orthorhombic As4S3 (Pnma); HSE06+D3; calculated least direct gap: 2.52 eV; density: 3.86 g/cm³; energy above competing phases: 39 meV/atom [experimental value: density = 3.51 g/cm³ (dimorphite I)]
Al2(CN2)3 (R-3c); HSE06; calculated least direct gap: 4.21 eV
monoclinic O4VZr (C2/m); r2SCAN+U; calculated least direct gap: 1.54 eV
monoclinic Mg2Te3Zn (Cc); HSE06; calculated least direct gap: 2.87 eV; calculated band gap with spin-orbit coupling: 2.58 eV
pyrite-type ZnSe2 (Pa-3); r²SCAN; calculated least direct gap: 1.36 eV
tetragonal Ge2O6V (P4_2/mnm); r2SCAN+U; calculated least direct gap: 1.80 eV
Li2BaI4 (Cccm); HSE06; calculated least direct gap: 4.76 eV
Ca3Al2O6 (I4/mmm); HSE06; calculated least direct gap: 4.41 eV; density: 3.55 g/cm³; energy above competing phases: 54 meV/atom [experimental value: Ca3Al2O6 (Pa-3): density = 3.04 g/cm³ (293 K)]